formula  case  theory  remark  quadrupole coupling C_Q of ¹⁷O [MHz]  field-gradient asymmetry η
amorphous InGaZnO4 of low density (5.24 g/cm³)  O atom (bonded to 3 In and 1 Zn; 3.27 Å from the defect) at an O vacancy holding one H (charge -1; as H on metal; the missing O was bonded to 2 In and 1 Ga; nearest metals Ga at 1.8 Å, In at 2.2 Å, In at 2.5 Å, Ga at 3.2 Å and In at 3.5 Å)  DFT-r2SCAN  such values missed their lab check; a learned potential made the glass; metals trap two of the electrons, and in HSE06 such forms are almost never as stable as charge +1; includes a lasting rearrangement of the glass  -0.82  0.28
amorphous mixed oxide of indium, gallium and zinc in the atomic proportions 2:1:1  O atom (bonded to 1 In, 1 Ga and 1 Zn; to 2 In, 1 Ga and 1 Zn without the defect; 3.46 Å from the defect) at an O vacancy (charge +2; the missing O was bonded to 3 In and 1 Zn; nearest metals In at 2.4 Å, Zn at 2.5 Å, In at 2.6 Å, In at 2.6 Å and In at 3.4 Å)  DFT-r2SCAN  such values missed their lab check; a learned potential made the glass  4.97  0.58